DFT results

amorphous oxide with a metal composition of In:Ga:Zn = 2:1:2, O atom (bonded to 3 In and 1 Ga; 3.16 Å from the defect) at an O vacancy holding one H (charge -1; as H on metal; the missing O was bonded to 3 In and 1 Ga; nearest metals Ga at 1.6 Å, In at 2.2 Å, In at 2.4 Å, In at 2.5 Å and Ga at 3.4 Å) by HSE06 on r2SCAN geometries (remark: such values missed their lab check; a learned potential made the glass; it may ionize in a larger cell; metals trap two of the electrons, and in HSE06 such forms are almost never as stable as charge +1; includes a lasting rearrangement of the glass) => C_Q(¹⁷O) -2.58 MHz
glassy InGaZnO4, O atom (bonded to 2 In, 1 Ga and 1 Zn; 3.36 Å from the defect) at interstitial H (charge -1; as a hydroxyl; nearest metals Zn at 2.3 Å, Ga at 2.5 Å, Zn at 2.8 Å, Ga at 2.9 Å and Ga at 3.2 Å) by HSE06 on r2SCAN geometries (remark: such values missed their lab check; a learned potential made the glass; it may ionize in a larger cell; metals trap two of the electrons, and in HSE06 such forms are almost never as stable as charge +1; includes a lasting rearrangement of the glass) => C_Q(¹⁷O) 1.13 MHz
amorphous oxide with a metal composition of In:Ga:Zn = 1:1:4, O atom (bonded to 1 In, 1 Ga and 2 Zn at 1.90 to 2.26 Å), defect-free, quenched sample 2 by HSE06 on r2SCAN geometries (remark: such values missed their lab check; a learned potential made the glass) => C_Q(¹⁷O) -3.44 MHz
amorphous oxide with a metal composition of In:Ga:Zn = 4:2:3, O atom (bonded to 3 In and 1 Ga at 1.89 to 2.36 Å), defect-free, quenched sample 1 by r2SCAN with semicore states (remark: such values missed their lab check; a learned potential made the glass) => C_Q(¹⁷O) 1.54 MHz
amorphous oxide with a metal composition of In:Ga:Zn = 3:1:2, O atom (bonded to 1 In and 2 Ga; 3.87 Å from the defect) at interstitial H (charge +1; as a hydroxyl; nearest metals Zn at 2.2 Å, Ga at 2.5 Å, Ga at 2.8 Å, Zn at 2.8 Å and In at 3.0 Å) by LAK on r2SCAN geometries (remark: such values missed their lab check; a learned potential made the glass; the sign means little, as η is near 1) => C_Q(¹⁷O) -4.42 MHz